DFT results

At the PBE level, CsTcO4 in I41/a, no. 88 shows a calculated least direct gap of 3.66 eV.